{"formula": "lanthanum pyrosilicate", "sg": "P4_32_12, #96", "xc": "r²SCAN", "remark": "doubtful", "hole eff. mass (directional harmonic avg.) [m₀]": 2.228}
{"formula": "Rb2ZrBr5Cl", "sg": "I4mm", "xc": "MS1", "remark": "doubtful", "hole eff. mass (directional harmonic avg.) [m₀]": 1.356}